PtPd3Lu4Si4 (space group #5) was studied in r²SCAN, where its mean density of states in a window of roughly ±0.4 eV centred on EF equals 0.516 states/eV per atom and its LuPtSi–LuPdSi mixing energy (I41md endmembers as reference) equals -0.266 meV atom⁻¹.
A Sc dopant on a Ta site in PdTa (space group #129) (1 in 16) was studied in MS1 (remark: doubtful: it includes the strain energy of another functional's geometry), where its energy of substitution equals -0.67 eV.
SnPtSc2 (space group #11) was studied in HSE12s (remark: doubtful: the average over energy may be far from the value at the Fermi level itself, and can even change the other way), where its mean density of states in a window of roughly ±0.4 eV centred on EF equals 0.230 states/eV per atom.
Neutral antisite Ag on the Pt sublattice in Ag3Pd2Pt (space group #164) (36-atom cell) was studied in r²SCAN, where its mean outward NN displacement Δr around the defect equals 0.015 Å and its max. displacement of host atoms equals 0.029 Å.
Within r²SCAN, V3SrO8 (space group #12) is found to have a heat of formation of -2.76 eV atom⁻¹.
Within HSE, a Hg dopant on a Cd site in CdCu2SiS2Se2 (space group #5) (1 in 4) is found to have a calculated widest band gap in the vicinity of the Fermi level of 1.585 eV and a calculated HOMO-LUMO gap of 1.585 eV.
Within optB88-vdW, a two-dimensional structure of YSiTe3 (space group #162) (1 layer) (remark: doubtful: it includes the strain energy of another functional's geometry) is found to have a heat of formation of -0.72 eV atom⁻¹.
Within r²SCAN, Y8ON3 (space group #21) is found to have a ρ of 5.152 g cm⁻³, an average nearest-neighbour interatomic distance of 2.403 Å, an a of 6.792 Å, a b lattice parameter of 10.75 Å, a lattice constant c of 6.794 Å and a mean separation ⟨d⟩ between oxygen and its 6 closest neighbors of 2.458 Å.
Within rVV10, a two-dimensional structure of In2Sb2Se3Te3 (space group #12) (2 layers) is found to have a conduction band minimum below the vacuum level of 5.05 eV.
Within r²SCAN, a neutral Ge monovacancy (site 2 of 15) in SnGe15 (space group #160) (48-atom cell, Sn-rich) (remark: doubtful) is found to have an E_f of 2.77 eV.
Within HSE, a neutral In interstitial in Y4Ni2InSn4 (space group P-1) (33-atom cell, from the pure elements) (remark: doubtful: it includes the strain energy of another functional's geometry) is found to have an E_f of 1.81 eV.
Within GGA-PBEsol, a (1 0 0)-oriented surface of NiCo2Fe2 (space group #107) (4.9 Å film) is found to have a mean density of states in a window of roughly ±0.2 eV centred on EF of 1.223 states/eV per atom, an electron spin polarization in an energy window around EF of -67.78 % and a highest spin moment of any atom of 2.854 μ_B.
Within MACE-MPA-0 (machine-learned potential), Sr2AgPdNi2Au6 (space group C2) is found to have a Voigt–Reuss–Hill shear modulus of 33.96 GPa, a modulus of elasticity (Hill average) of 89.84 GPa, a highest zone-center phonon frequency of the computed cell of 188.4 cm^-1, a Sr2AgPdAu8–Sr2AgPdNi8 mixing energy (P-6m2 endmembers as reference) of -7.293 meV atom⁻¹, a ν_VRH of 0.323 and a vL (polycrystal) of 3.349 km s⁻¹.
A Sc dopant on a Zr site (6-fold site) in hexagonal zirconium(II) oxide (16.7% Sc) was studied in vdW-DF3-opt1, where its mean density of states in a window of roughly ±0.4 eV centred on EF equals 0.295 states/eV per atom.
Within LDA, a sheet of Zr2TiS3Se3 (space group Cm) (1 layer) is found to have an ionization energy of 5.83 eV.
Within HSE, a Zn dopant on an In site (site 2 of 4) in Ga3In5Ba2 (space group #21) (1 in 15) is found to have an energy of substitution of 0.15 eV.
Within HSE, an Al dopant on a Ga site (5-fold site) in Ga6Pt4Ca (space group #187) (1 in 18) is found to have a mean density of states in a window of roughly ±0.4 eV centred on EF of 0.308 states/eV per atom.
Ga substituting for Zn in Au3Zn (space group P-6m2) (1 in 9) was studied in r²SCAN (remark: doubtful), where its energy of substitution equals 0.02 eV.
Within GGA-PBEsol, the (110) surface of CrRuIrGa (space group F-43m) (8.4 Å film) (remark: not the ground state) is found to have a calculated electronic band gap of 0.00 eV.
Within PBEsol+DMFT, FeNi3 (space group #166) is found to have a highest long-lived on-site d-electron moment in the paramagnetic (PM) phase of 1.869 μ_B and a max. d-shell μ_inst of 2.409 μ_B.
Within r²SCAN, neutral antisite Al on the Ga sublattice in Al4GaPt (space group #70) (24-atom cell) is found to have a mean density of states in a window of roughly ±0.4 eV centred on EF of 0.235 states/eV per atom.
A sheet of ScSe2 (space group P-1) (2 layers) was studied in rVV10, where its calculated minimum direct band gap equals 1.471 eV.
A Sn dopant on a Mn site (4-fold site) in Mn7LaO12 (space group #204) (1 in 14) was studied in GGA-PBEsol, where its mean density of states in a window of roughly ±0.4 eV centred on EF equals 0.419 states/eV per atom, its electron spin polarization in an energy window around EF equals -17.83 %, its net spin magnetic moment per cell equals 50.15 μ_B and its highest spin moment of any atom equals 3.571 μ_B.
Li substituting for W in tetragonal WO3 (space group P4/ncc) (1 in 8) was studied in r²SCAN, where its energy of substitution equals 8.83 eV.